First-principles data

r2SCAN run on Ta2VNb3C6 [C2/m], +2.25% biaxial strain in the (100) plane, other dimensions held finished: density of states N(E) averaged over approximately E_F ± 0.4 eV = 0.401 states/eV per atom, strain energy per atom = 26.06 meV atom⁻¹, mean biaxial stress (tension positive) = 16.17 GPa
PBE run on hexagonal tungsten molybdenum nitride (WMo2N3) [P63/mmc], at a pressure of 5 GPa finished: density of states N(E) averaged over approximately E_F ± 0.4 eV = 0.462 states/eV per atom
vdW-DF2 run on NbSn2 [Fddd] finished: density of states N(E) averaged over approximately E_F ± 0.4 eV = 0.529 states/eV per atom
rev-vdW-DF2 run on orthorhombic zirconium molybdenum sulfide (ZrMo3S8) [Pmm2], -1.2% equibiaxial strain in (010) (remark: doubtful: the average over energy may be far from the value at the Fermi level itself, and can even change the other way) finished: density of states N(E) averaged over approximately E_F ± 0.4 eV = 0.306 states/eV per atom
PBEsol run on C14 TaCo2 [P63/mmc] finished: density of states N(E) averaged over approximately E_F ± 0.4 eV = 1.407 states/eV per atom
r2SCAN run on monoclinic titanium vanadium oxide (TiVO4) [Pc] finished: density of states N(E) averaged over approximately E_F ± 0.4 eV = 0.286 states/eV per atom, maximum spin magnetic moment on a single atom = 1.014 μB
rVV10 run on hexagonal niobium tungsten selenide (NbW3Se8) [P-6m2], +2% equibiaxial strain in (0001) finished: density of states N(E) averaged over approximately E_F ± 0.4 eV = 0.244 states/eV per atom, strain energy per atom = 10.35 meV atom⁻¹, mean biaxial stress (tension positive) = 3.687 GPa
PBE run on μ-Nb7Co6, +1.5% equibiaxial strain in (0001) finished: density of states N(E) averaged over approximately E_F ± 0.4 eV = 1.116 states/eV per atom, strain energy per atom = 6.978 meV atom⁻¹, mean biaxial stress (tension positive) = 5.267 GPa
WC run on orthorhombic platinum palladium silicide (Pt3PdSi2) [Amm2], -1% equibiaxial strain in (010) finished: density of states N(E) averaged over approximately E_F ± 0.4 eV = 0.181 states/eV per atom
r2SCAN run on monoclinic indium gallium antimonide (In5GaSb6) [C2/m], at a pressure of 0.5 GPa finished: density of states N(E) averaged over approximately E_F ± 0.4 eV = 0.509 states/eV per atom
PBE run on orthorhombic Mn-Fe-Pd-Ni compound MnFe2Pd2Ni7 [Pmm2], +1.6% strain along [010], no Poisson relaxation finished: density of states N(E) averaged over approximately E_F ± 0.4 eV = 0.841 states/eV per atom, spin polarisation of the electronic states near the Fermi level = -45.90 %, maximum spin magnetic moment on a single atom = 3.519 μB, strain energy per atom = 2.405 meV atom⁻¹, uniaxial stress (tension positive) = 3.953 GPa
optB88-vdW run on Ge3Bi2Se3Te3 [C2/m] finished: density of states N(E) averaged over approximately E_F ± 0.4 eV = 0.226 states/eV per atom